First-principles data

crystal & space group & system & functional & result \\
\hline
Ba₂H₂BrCl & P4mm & - & r2SCAN meta-GGA & hull distance 6 meV per atom; cohesive energy per atom 3.65 eV atom⁻¹; theoretical density 4.43 g/cm^3 \\
quaternary Heusler GaNiCoMn & - & - & r2SCAN meta-GGA & 450 nm reflectance 36 %; 550 nm reflectance 52 %; 633 nm reflectance 52 %; 650 nm reflectance 50 % \\
GdLiCs₂Br₆ & Fm3̄m & Gd-155 Moessbauer spectrometry & r²SCAN+rVV10 & Gd Mössbauer isomer shift with respect to a source in SmPd₃ 0.52 mm/s; eQV_zz(Gd) 0.00 mm/s \\
ZrVAl6 & P4/mmm & - & r2SCAN meta-GGA & magnitude of the V quadrupole coupling constant 6.22 MHz; position of the highest-frequency peak in the vanadium NQR spectrum 1.33 MHz \\
UCsCl₅ & C2/c & - & r²SCAN+U & occupied Cl 3p band centre relative to the VBM -2.27 eV \\
Ga₁₂Ag₂Mg₅ & C2/m & - & r2SCAN meta-GGA & resistivity–mean free path product along the worst axis 19.1 ×10⁻¹⁶ Ω m² \\
PuTl₃Na₂O₆ & C2/m & - & r2SCAN meta-GGA & separation of the two highest valence bands in the VBM spin channel 0.30 eV \\
MnFe₃V₂P₆O₂₄ & P1 & - & HSE06 hybrid DFT & calculated band gap 3.1 eV \\
Al₃RhZr₃Ge₂ & P6̄2m & - & r2SCAN meta-GGA & magnitude of the Al quadrupole coupling constant 7.91 MHz; position of the highest-frequency peak in the aluminum NQR spectrum 2.32 MHz; Ge-site V_zz -7.12 ×10²¹ V/m²; Ge quadrupolar asymmetry parameter η_Q 0.00; magnitude of the Ge quadrupole coupling constant 33.8 MHz; position of the highest-frequency peak in the germanium NQR spectrum 5.63 MHz \\
Zr₃S & I4̄ & - & r2SCAN meta-GGA & unscreened Drude plasma energy 1.55 eV; position of the lowest plasmon resonance 18.78 eV; plasmonic quality factor −ε_1/ε_2 at 633 nm 0.03; solar-weighted absorptance of an optically thick sample 40 %; VLT (10 nm film) 19 %; width of the hyperbolic frequency range 0.00 eV \\
RuGdC₂ & Cmcm & - & r2SCAN meta-GGA & average QTAIM atomic volume of Gd 15.8 Å3; average QTAIM atomic volume of Ru 16.4 Å3; average QTAIM atomic volume of C 10.3 Å3 \\
Bi₄ThAc₂La & P2/m & - & r²SCAN+rVV10 & average QTAIM atomic volume of La 25.2 Å3; average QTAIM atomic volume of Ac 29.1 Å3; average QTAIM atomic volume of Th 27.2 Å3; average QTAIM atomic volume of Bi 47.2 Å3 \\
Zn₃Pt₂Sr & P6/mmm & - & r2SCAN meta-GGA & 450 nm reflectance 47 %; 550 nm reflectance 63 %; 633 nm reflectance 70 %; 650 nm reflectance 71 % \\
Ga₂Mg₃Ba & C2/m & - & r2SCAN meta-GGA & barium 5d density of states at the Fermi energy per eV per barium atom 0.52; gallium 4s density of states at the Fermi energy per eV per gallium atom 0.024; gallium 4p density of states at the Fermi energy per eV per gallium atom 0.80 \\
ZnRh₂Y & P4/mmm & - & r2SCAN meta-GGA & ΔH_f -0.7 eV atom⁻¹ \\
Ce2NiO2Se2 & P-4m2 & - & r2SCAN meta-GGA & ε_2 at 0.5 eV excluding the intraband (Drude) term 29; ε_2 at 0.75 eV excluding the intraband (Drude) term 12; ε_2 at 1 eV excluding the intraband (Drude) term 9.9; ε_2 at 1.25 eV excluding the intraband (Drude) term 9.3; ε_2 at 1.5 eV excluding the intraband (Drude) term 10; ε_2 at 2 eV excluding the intraband (Drude) term 5.5 \\
beta-AgLi & Pm3̄m & - & r2SCAN meta-GGA & average QTAIM atomic volume of Li 3.4 Å3; average QTAIM atomic volume of Ag 27.6 Å3 \\
AgPdSr₃ & P2₁/c & - & r2SCAN meta-GGA & average Bader charge of Sr 1.19 e; average Bader charge of Pd -1.94 e; average Bader charge of Ag -1.63 e \\
Cu₃Ir₂ & R3̄m & - & r2SCAN meta-GGA & Fermi-level DOS including spin-orbit effects 0.77 per eV per atom; SOC-corrected cohesive energy 4.84 eV atom⁻¹ \\
Rb₂O₃H & Fmmm & - & r2SCAN meta-GGA & nearest-neighbour O–H distance 0.96 Å; O–O nearest-neighbor distance 1.34 Å; nearest-neighbour Rb–O distance 2.86 Å \\
SnCdNa₂O₄ & P2/m & - & r²SCAN + SOC & spin splitting ΔE_VB 0.00 meV; linear spin-splitting coefficient for holes 0.00 eV Å; spin-splitting energy ΔE (CB) 0.00 meV; spin-splitting coefficient α_CB 0.00 eV Å \\
SnCoLa₂O₆ & C2/m & - & r²SCAN+U & elastic stiffness C44 51.5 GPa; elastic stiffness C55 61.9 GPa; elastic stiffness C66 41.7 GPa; elastic stiffness C15 -28.3 GPa; elastic stiffness C25 -9.1 GPa; elastic stiffness C35 -25.6 GPa \\
Rb₃TaO₈ & I4̄2m & - & r2SCAN meta-GGA & elastic stiffness C11 77.9 GPa; elastic stiffness C12 25.4 GPa; elastic stiffness C13 15.9 GPa; elastic stiffness C33 48.8 GPa; elastic stiffness C44 11.0 GPa; elastic stiffness C66 13.5 GPa \\
CoFe₃Zr₂ & R3̄m & - & r2SCAN meta-GGA & per-atom electron population of the occupied Zr(4d) states 3.2; Zr 4d-band center vs. E_F (occupied states) -2.44 eV; per-atom electron population of the occupied Fe(3d) states 6.7; Fe 3d-band center vs. E_F (occupied states) -2.79 eV; per-atom electron population of the occupied Co(3d) states 7.7; Co 3d-band center vs. E_F (occupied states) -2.72 eV \\
BaH2I & Fmmm & - & r²SCAN+rVV10 shifted to the HSE06 gap & energy at which direct absorption first reaches 1 per micrometre 4.67 eV; calculated energy difference ΔE (absorption onset minus band gap) 0.77 eV; energy at which direct absorption first reaches 10 per micrometre 4.95 eV; direct optical absorption coefficient α at λ = 589 nm 0.00 per μm; ideal solar cell efficiency for a 0.5 μm thick absorber with direct absorption only 0.0 % \\
Pd₄MgSb₂ & P4/mmm & - & r2SCAN meta-GGA & per-atom electron population of the occupied Pd(4d) states 9.5; Pd 4d-band center vs. E_F (occupied states) -3.24 eV; per-atom electron population of the occupied Sb(5s) states 1.6; Sb 5s-band center vs. E_F (occupied states) -10.32 eV; per-atom electron population of the occupied Sb(5p) states 3.6; Sb 5p-band center vs. E_F (occupied states) -4.12 eV \\
ZrFe4Ga & F-43m & - & r²SCAN + SOC & local orbital moment on Zr for spin quantisation along the a axis -0.018 μB; local orbital moment on Fe for spin quantisation along the a axis 0.043 μB \\
ordered SrTe₀.₅S₀.₅ & P6₃/mmc & - & r²SCAN+rVV10 & incompressibility 44 GPa \\
Ga₂HgO₄ & Fd3̄m & - & r2SCAN meta-GGA & average QTAIM atomic volume of Hg 19.6 Å3; average QTAIM atomic volume of Ga 7.4 Å3; average QTAIM atomic volume of O 11.9 Å3 \\
MnLiRb₂H₆ & P3̄m1 & - & r2SCAN meta-GGA & VBM offset between the two spin channels 1.35 eV; spin splitting between the conduction band edges 0.52 eV \\
LaHBr₂ & P6₃/mmc & - & r²SCAN+rVV10 & occupied Br 4p band centre relative to the VBM -1.50 eV \\
ZnPtPd₁₄ & P4/mmm & - & r2SCAN meta-GGA & per-atom electron population of the occupied Pd(4d) states 9.3; Pd 4d-band center vs. E_F (occupied states) -2.59 eV; per-atom electron population of the occupied Pt(5d) states 8.9; Pt 5d-band center vs. E_F (occupied states) -3.07 eV; per-atom electron population of the occupied Zn(3d) states 10; Zn 3d-band center vs. E_F (occupied states) -6.94 eV \\